Calculated properties

We ran the Bethe-Salpeter equation for an X-ray absorption spectrum (on r2SCAN's bands) on trifluorosulfonium tetrafluoroborate (space group I222) (element: S) and found that its X-ray absorption cross section at the first maximum of the sulfur K edge from the Bethe–Salpeter equation is 1.48 Mb.